We ran HSE06 on interstitial O near the interface of SiO<sub>2</sub> on the polar faces of Al<sub>0.25</sub>Ga<sub>0.75</sub>N (5.1 Å into the Al0.25Ga0.75N from interface 2, the N face, (000-1), of Al0.25Ga0.75N against SiO2, bonded to 2 Al + 2 Ga at charge +2, bonded to 3 Al at charge -2) (remark: one site in one model; shallow levels aren't counted; includes a wider rearrangement of the stack; the defect moves or rebonds away from this site) and found that its equilibrium trap charge state with the Fermi level at E<sub>v</sub> of Al<sub>0.25</sub>Ga<sub>0.75</sub>N is 2 e and its thermodynamically stable charge state at E<sub>F</sub> = E<sub>CBM</sub> in Al<sub>0.25</sub>Ga<sub>0.75</sub>N is -2 e.